α-quartz SiO2 [P3221], Ga on Si's site next to interstitial H, charge +1, spin 1/2, about C1 symmetry, nucleus: O with 2 Si at 1.58 to 1.64 Å, 2.56 Å from the atom with the most spin; r²SCAN on HSE06 geometries (remark: HSE06, which gave the structure, may spread the hole too far); electric quadrupole interaction constant eQV_zz/h of O-17: -4.72 MHz; integrated spin magnetization in the atom's Voronoi volume: 0.068 electrons